Computed values

Formula	Case	Theory	Remark	Apparent activation energy relative to the gas-phase reactant [eV]
the reaction HCOOH* → CHOH* + O* on Ru(0001) precovered with 1.3 (Cp) per nm²	1.59 nm² cell	r²SCAN+rVV10//rev-vdW-DF2	the same calculation in rev-vdW-DF2 missed its lab check on clean surfaces' barriers; any barrier to entering the layer is left out	-0.19